Relaxed structures from a DFT study of Mg substituting for Al at the Σ11 (113)[1-10] symmetric tilt grain boundary in L12 Al3Sc

They can include metastable forms and reference structures, such as a clean host or a free molecule. Learned potentials proposed many of the starting structures, and made any amorphous part.

A bicrystal and its third vector (Al131MgSc44), relaxed in r2SCAN:
176
Lattice="11.5587 0 -0.0004 -2.8897 9.5839 0.0001 -0.0011 0 27.7064" pbc="T T T"
Al 4.334 4.712 -0.001
Al 10.112 4.711 -0.001
Sc 1.445 4.84 0
Sc 7.223 4.842 -0.001
Al 0.032 9.572 0
Al 2.857 9.571 0
Al 5.811 9.573 -0.001
Al 8.636 9.572 -0.001
Al -0.01 2.579 1.354
Al 2.898 2.579 1.354
Al 5.769 2.579 1.354
Al 8.677 2.579 1.354
Al 1.444 7.409 1.385
Al 7.224 7.41 1.385
Sc -1.445 7.401 1.471
Sc 4.334 7.401 1.47
Sc 4.333 0.418 2.613
Sc 10.113 0.418 2.614
Al 1.444 0.471 2.558
Al 7.223 0.471 2.559
Al 0.009 5.195 2.553
Al 2.878 5.196 2.554
Al 5.789 5.195 2.554
Al 8.658 5.196 2.554
Sc 1.444 3.053 3.836
Al 4.334 3.055 3.81
Sc 7.223 3.053 3.837
Al 10.113 3.055 3.809
Al 0 7.849 3.852
Al 2.889 7.849 3.851
Al 5.779 7.849 3.852
Al 8.668 7.85 3.852
Sc -1.446 5.666 5.041
Al 1.444 5.67 5.05
Sc 4.334 5.665 5.042
Al 0.001 0.877 5.07
Al 2.887 0.878 5.068
Al 5.781 0.877 5.068
Al 8.666 0.877 5.069
Al 7.224 5.67 5.051
Al -0.001 3.496 6.307
Al 2.889 3.497 6.305
Al 5.78 3.496 6.305
Al 8.668 3.497 6.307
Al -1.446 8.276 6.313
Sc 1.444 8.282 6.305
Al 4.334 8.276 6.313
Sc 7.223 8.284 6.307
Sc 1.443 1.309 7.537
Al 4.334 1.316 7.528
Sc 7.224 1.309 7.538
Al 10.113 1.316 7.533
Al -0.002 6.096 7.536
Al 2.89 6.096 7.538
Al 5.779 6.095 7.539
Al 8.668 6.097 7.537
Al 1.444 3.923 8.792
Sc 4.334 3.927 8.795
Al 7.224 3.923 8.793
Sc 10.113 3.927 8.801
Al 0 8.713 8.773
Al 2.889 8.711 8.773
Al 5.781 8.714 8.777
Al 8.666 8.716 8.776
Al -0.002 1.745 9.995
Al 2.885 1.745 9.988
Al 5.782 1.742 9.988
Al 8.67 1.743 9.995
Al -1.447 6.54 10.033
Sc 1.442 6.539 10.004
Al 4.335 6.531 10.047
Sc 7.226 6.541 10.007
Sc -1.445 9.181 11.232
Sc 4.334 9.178 11.231
Al 0.009 4.399 11.287
Al 2.874 4.383 11.293
Al 5.794 4.382 11.293
Al 8.66 4.4 11.288
Al 1.442 9.11 11.276
Al 7.226 9.126 11.292
Sc 4.333 2.137 12.36
Sc 10.114 2.201 12.38
Al 1.449 2.188 12.466
Al 7.22 2.187 12.466
Al -0.018 7.019 12.493
Al 2.876 7.026 12.499
Al 5.795 7.03 12.501
Al 8.683 7.022 12.493
Al 0.026 0.026 13.853
Al 2.852 0.011 13.852
Al 5.815 0.016 13.853
Al 8.638 0.029 13.852
Sc 1.391 4.765 13.853
Sc 7.276 4.764 13.852
Al -1.446 4.889 13.853
Mg 4.334 4.88 13.853
Al 1.445 2.188 15.239
Al 7.217 2.187 15.239
Al -0.019 7.018 15.213
Al 2.875 7.026 15.206
Al 5.794 7.03 15.204
Al 8.682 7.023 15.212
Sc 4.33 2.137 15.345
Sc 10.111 2.201 15.325
Al 0.007 4.399 16.419
Al 2.873 4.383 16.412
Al 5.792 4.382 16.412
Al 8.658 4.4 16.418
Al 1.441 9.11 16.429
Al 7.224 9.126 16.413
Sc -1.446 9.181 16.474
Sc 4.333 9.178 16.474
Al -0.004 1.745 17.711
Al 2.883 1.745 17.718
Al 5.781 1.742 17.717
Al 8.668 1.743 17.71
Al -1.448 6.54 17.673
Sc 1.44 6.539 17.702
Al 4.333 6.531 17.658
Sc 7.225 6.541 17.698
Al 1.442 3.923 18.913
Sc 4.332 3.927 18.91
Al 7.222 3.923 18.912
Sc 10.112 3.927 18.904
Al -0.002 8.713 18.933
Al 2.888 8.711 18.932
Al 5.779 8.714 18.928
Al 8.664 8.717 18.929
Sc 1.442 1.309 20.168
Al 4.333 1.316 20.177
Sc 7.223 1.309 20.167
Al 10.111 1.316 20.172
Al -0.003 6.096 20.17
Al 2.888 6.096 20.167
Al 5.778 6.095 20.166
Al 8.667 6.097 20.168
Al -0.003 3.496 21.399
Al 2.887 3.497 21.4
Al 5.778 3.496 21.4
Al 8.666 3.497 21.398
Al -1.447 8.276 21.393
Sc 1.442 8.282 21.401
Al 4.332 8.276 21.392
Sc 7.222 8.284 21.398
Al -0.001 0.877 22.636
Al 2.885 0.878 22.637
Al 5.779 0.877 22.637
Al 8.664 0.877 22.636
Sc -1.448 5.666 22.664
Al 1.442 5.67 22.656
Sc 4.332 5.665 22.663
Al 7.222 5.67 22.654
Sc 1.442 3.053 23.869
Al 4.332 3.055 23.895
Sc 7.222 3.053 23.868
Al 10.111 3.055 23.895
Al -0.002 7.849 23.854
Al 2.887 7.849 23.854
Al 5.777 7.849 23.853
Al 8.666 7.85 23.853
Sc 4.331 0.418 25.091
Sc 10.111 0.418 25.091
Al 1.442 0.471 25.147
Al 7.221 0.471 25.146
Al 0.007 5.195 25.152
Al 2.876 5.196 25.151
Al 5.787 5.195 25.151
Al 8.656 5.196 25.151
Sc -1.447 7.402 26.235
Sc 4.333 7.401 26.235
Al 1.442 7.409 26.321
Al 7.222 7.41 26.32
Al -0.012 2.579 26.352
Al 2.896 2.579 26.351
Al 5.767 2.579 26.351
Al 8.675 2.579 26.351

A bicrystal and its third vector (Al65MgSc22), relaxed in r2SCAN:
88
Lattice="5.7793 0 0.0005 2.8897 9.5839 0.0001 0.0022 -0.0004 27.7086" pbc="T T T"
Al 4.335 4.703 0.001
Sc 7.224 4.835 0.001
Al 5.811 9.57 0
Al 8.636 9.57 0.002
Al 2.9 2.575 1.355
Al 5.77 2.573 1.354
Al 7.229 7.405 1.388
Sc 4.339 7.397 1.471
Sc 4.335 0.413 2.615
Al 1.445 0.466 2.562
Al 2.882 5.191 2.555
Al 5.792 5.19 2.555
Sc 1.446 3.048 3.837
Al 4.336 3.05 3.812
Al 2.889 7.844 3.853
Al 5.784 7.843 3.854
Sc 4.337 5.661 5.043
Al 2.889 0.874 5.068
Al 5.783 0.874 5.068
Al 7.226 5.667 5.051
Al 2.891 3.493 6.303
Al 5.782 3.493 6.303
Al 4.337 8.273 6.313
Sc 7.226 8.279 6.305
Sc 1.446 1.307 7.535
Al 4.336 1.312 7.527
Al 2.893 6.094 7.536
Al 5.78 6.094 7.536
Al 1.447 3.92 8.788
Sc 4.336 3.926 8.791
Al 2.89 8.71 8.773
Al 5.782 8.71 8.772
Al 2.888 1.743 9.986
Al 5.785 1.743 9.986
Al 4.337 6.533 10.04
Sc 7.226 6.54 9.999
Sc 4.336 9.183 11.23
Al 2.879 4.385 11.287
Al 5.794 4.385 11.287
Al 7.226 9.112 11.278
Sc 4.338 2.145 12.362
Al 1.448 2.19 12.471
Al 2.886 7.032 12.499
Al 5.787 7.033 12.499
Al 0.037 0.017 13.856
Al 2.857 0.017 13.855
Sc 1.447 4.775 13.856
Mg 4.336 4.886 13.855
Al 1.445 2.188 15.243
Al 2.887 7.033 15.211
Al 5.787 7.032 15.212
Sc 4.335 2.143 15.348
Al 2.879 4.385 16.423
Al 5.794 4.384 16.423
Al 7.227 9.111 16.433
Sc 4.338 9.181 16.482
Al 2.888 1.742 17.726
Al 5.785 1.742 17.725
Al 4.337 6.532 17.671
Sc 7.227 6.538 17.711
Al 1.447 3.919 18.922
Sc 4.337 3.925 18.92
Al 2.891 8.709 18.939
Al 5.783 8.709 18.939
Sc 1.447 1.306 20.176
Al 4.336 1.311 20.185
Al 2.893 6.093 20.174
Al 5.781 6.093 20.174
Al 2.892 3.492 21.408
Al 5.782 3.492 21.408
Al 4.337 8.273 21.398
Sc 7.226 8.278 21.406
Al 2.89 0.873 22.643
Al 5.784 0.873 22.644
Sc 4.337 5.661 22.668
Al 7.227 5.667 22.66
Sc 1.448 3.047 23.874
Al 4.337 3.049 23.899
Al 2.889 7.843 23.858
Al 5.784 7.843 23.859
Sc 4.337 0.413 25.097
Al 1.447 0.466 25.15
Al 2.883 5.19 25.156
Al 5.792 5.19 25.156
Sc 4.335 7.396 26.241
Al 7.224 7.404 26.325
Al 2.903 2.574 26.356
Al 5.773 2.575 26.356
